First-principles data

At the PBE+D3(BJ) level, NbMo3S8 (P-6m2) shows a cell volume per atom of 17.6 Å3/atom.

According to HSE06@PBE, CaO4Zn3 (Amm2) (under biaxial strain of +2% in the (010) plane) has a theoretical band gap of 2.71 eV.

According to r²SCAN, HfLaNaO6Ti (F-43m) has a cell volume per atom of 12.5 Å3/atom.

According to MACE-MPA-0 (machine-learned potential), Ba2InSbTe5 (Cmc21) has a bulk modulus K of 26 GPa.

At the BLYP+D3 level, Mg2PbSeTe2 (Imm2) (ε_[010] = +1%, uniaxial) (remark: doubtful) shows a m_e* of 0.35 m_0.

According to DFT-LDA, MoN2W (Pmm2) has a lattice parameter a of 2.829 Å, a lattice parameter b of 2.832 Å, a c-axis lattice parameter of 4.910 Å, a mass density of 12.99 g cm⁻³, an average distance from each atom to its closest neighbor of 2.149 Å and a shortest N–neighbor distance in the first coordination shell of 2.137 Å.

According to RPBE, Al2LaLuO6 (P4/mmm) has a theoretical band gap of 3.33 eV.

According to HSE, Mg2O6TiZr (P4mm) has a theoretical band gap of 4.32 eV.

At the GGA-PBE level, Bi2TiZn (P3m1) (+2.4% biaxial strain in (0001), no Poisson relaxation) shows a theoretical band gap of 0.37 eV.

At the GGA-PBE level, Al2AsSb (P-4m2) shows a m_e* of 0.11 m_0.

At the GGA-PBEsol level, GeNi8Si3 (Pm) (ε_[001] = -3.6%, uniaxial) shows a density of electronic states g(E) within roughly 0.4 eV on either side of the Fermi level of 0.407 states/eV per atom.

According to GGA-PBEsol, GeO8Ti3 (Cm) (under biaxial strain of -3% in the (100) plane) has a cell volume per atom of 11.0 Å3/atom.

According to GGA-PBEsol, a two-dimensional (2D) nanosheet of As3BiSe3Te3 (remark: doubtful) has a conduction band minimum below the vacuum level of 4.55 eV.

At the SCAN level, a two-dimensional (2D) nanosheet of gold monochloride (biaxial in-plane strain ε = +1%) shows a conduction band minimum below the vacuum level of 3.10 eV.

According to PET-MAD-S 1.6 (machine-learned potential), Ag2GeMgS4 (I-4) has a bulk modulus K of 55 GPa.

According to GGA-PBE, MgYAuPb (F-43m) has a ΔH_f of -0.52 eV/atom.